DFT results

r²SCAN run on Y4SeS4 [#2] finished: volume per atom = 24.4 Å³ per atom
HSE run on As2Se3 [#12], Ti substitutional on As (TiAs) (3-fold site), 1/12 substitution (remark: doubtful: it includes the strain energy of another functional's geometry) finished: ΔE_sub = -2.52 eV
r²SCAN run on Bi3AsSe3 [P21/m] finished: direction-averaged hole mass mh (harmonic mean) = 0.265 mₑ
GGA-PBEsol run on VWMoMn [#216], neutral W-on-Mn antisite (W_Mn), 32-atom supercell, referenced to the pure elements (remark: doubtful: the cells may be in different spin or electronic states, so their differences needn't come from the stated change) finished: defect formation energy = 0.25 eV
HSEsol run on Y4SnTe4 [#12], Cd substitutional on Y (CdY) (next to 1 Sn and 5 Te), doped with 8.33% cadmium finished: average DOS within approximately ±0.4 eV of the Fermi level = 0.124 states/eV per atom
mBEEF run on Li4SrAs2 [#166] finished: direction-averaged hole mass mh (harmonic mean) = 0.422 mₑ
BEEF-vdW run on CsZnInP2 [C2/m], (010) surface, 8.3 Å film finished: EA = 3.24 eV
sX-LDA run on TlCl [Fm-3m], (110) surface, 11.2 Å film finished: EA = 3.33 eV
r²SCAN+D3(BJ) run on ordered PtSe1.4Te0.6 [#1], P substitutional on Te (PTe) (site 3 of 3), 1/6 substitution finished: average DOS within approximately ±0.4 eV of the Fermi level = 0.225 states/eV per atom
r²SCAN run on ordered Hf2Se0.5S0.5 [#187], neutral O interstitial defect (O_i), 24-atom supercell, referenced to the pure elements (remark: doubtful) finished: defect formation energy = -5.21 eV
SevenNet-0 (machine-learned potential) run on RbBeF3 [#19] (remark: without LO-TO splitting) finished: maximum zone-center phonon frequency (no LO-TO splitting) = 898 cm⁻¹
r²SCAN run on CoCu3Sn6 [#14], (001) surface plane, film thickness 9.1 Å finished: average DOS within approximately ±0.2 eV of the Fermi level = 0.409 states/eV per atom
HSEsol run on NiWP2 [#194], (10-10) surface plane, film thickness 11.5 Å (remark: doubtful: it includes the strain energy of another functional's geometry) finished: γ_surf = 2.17 J m⁻²
GGA-PBEsol run on RbAg2Cl3, thin (010)-oriented layer, around 8 Å in thickness, indices relative to the ordered structure's axes, outermost Ag exchanged for Cu finished: E_vac − E_VBM = 4.26 eV
GGA-PBEsol run on V4CuAgGa2 [#6] finished: volume per atom = 13.7 Å³ per atom
LDA run on Sc2AgGa2 [#12], (010) surface plane, film thickness 4.2 Å finished: vacuum work function = 4.14 eV
MACE-MPA-0 (machine-learned potential) run on TaRuSi [#11] (remark: without LO-TO splitting) finished: maximum zone-center phonon frequency (no LO-TO splitting) = 403 cm⁻¹
PBEsol+D3(BJ) run on H6InGaN2F6 [#8] (remark: doubtful) finished: direction-averaged hole mass mh (harmonic mean) = 4.436 mₑ
r²SCAN+D3(BJ)-ATM run on Na5MoNO4 [Cmcm], Ge substituting for N, 1 in 4 finished: total spin magnetic moment of the cell = 1 Bohr magnetons, maximum local spin moment = 0.258 Bohr magnetons
HISS+SOC run on MgSbSe2Br [#12], (110) surface plane, film thickness 11.3 Å finished: E_vac − E_VBM = 6.43 eV
r²SCAN+rVV10 run on Fe7NiB4 [#38], neutral vacancy on the Fe sublattice (VFe) (site 2 of 5), supercell size: 36 atoms finished: average DOS within approximately ±0.4 eV of the Fermi level = 0.455 states/eV per atom, spin polarization near the Fermi level = -42.53 %, total spin magnetic moment of the cell = 47.68 Bohr magnetons, maximum local spin moment = 2.717 Bohr magnetons
MACE-MPA-0 (machine-learned potential) run on WN2 [#181], (11-20) surface plane, film thickness 12.6 Å finished: γ_surf = 2.12 J m⁻²
GGA-PBEsol run on K2AgVS4 [#70], (010) surface plane, film thickness 16.1 Å finished: γ_surf = 0.25 J m⁻²
MACE-MPA-0 (machine-learned potential) run on Ca8Pd3Au3Zn2 [Fmm2] finished: volume per atom = 25.3 Å³ per atom
GGA-PBEsol run on ordered Sn0.5Si0.5O2 [#109] finished: mean clamped-ion dielectric constant = 4.023, directionally averaged long-wavelength refractive index = 2.006, signed birefringence (nε − nω) = 0.081
HSE run on Na3Ba3PBi2 [#189], (10-10) surface plane, film thickness 14.5 Å finished: mean nearest-neighbour distance = 3.241 angstrom, separation of the film's two opposite outermost atomic planes = 12.96 angstrom, minimum atomic pair distance r_min = 3.112 angstrom
PET-OMat-S (machine-learned potential) run on RuAgCu2 [#156] finished: GH = 52.93 GPa, polycrystalline Young's modulus (Hill) = 142.6 GPa, C11 = 256.2 GPa, C12 = 143.8 GPa, C13 = 93.19 GPa, C33 = 234.6 GPa
r²SCAN+D3(BJ) run on Nb3CN2 [#4] finished: heat of formation = -1.14 eV atom⁻¹
GGA-PBEsol run on HgSnS [#156], (11-20) surface plane, film thickness 5.9 Å finished: theoretical Eg (direct) = 0.800 eV
rev-vdW-DF2 run on Co2Ge [#129], (001) surface plane, film thickness 11.7 Å finished: theoretical band gap Eg = 0.00 eV [measured: bulk Co2Ge (hexagonal, P63/mmc): band gap = 0 eV (metallic, no gap)]
r²SCAN run on delafossite CuInO2 [R-3m], Se substituting for O, 1 in 14 finished: ΔE_sub = 3.34 eV
SevenNet-l3i5 (machine-learned potential) run on Na2Li2SrP2 [R-3m] finished: lowest zone-center optical phonon frequency (negative if imaginary) = 98.16 cm⁻¹